Crystal  Symmetry  System  Method  E_f [eV per atom]
MgPdSb2  P63mc  no spin  r²SCAN+rVV10  -0.3
Zn5Cr2N7  Cc  -  r²SCAN  -0.3
ScHfSi  Pmc2₁, no. 26  -  r²SCAN  -0.6
Fe₃Ir₈Ge  P6̄2m, no. 189  -  r²SCAN  0.0